First-principles data

Na2N in Immm, no. 71 | optB86b-vdW | cell volume per atom 24.4 A^3/atom